DFT results

1. LuInF₆ (#225): DFT-r2SCAN net magnetic moment 0.00 μB per atom
2. Cu₂Co₃O₅ (#12): r2SCAN+U largest atomic moment 2.57 μB, magnetisation 0.00 T, lead of parallel spins over the best other order -82 meV per magnetic atom
3. EuPtTiTe5 (Pm): DFT-r2SCAN volume 30.2 Å³ per atom
4. YPtGe (I41md): DFT-r2SCAN formation energy -1.16 eV per atom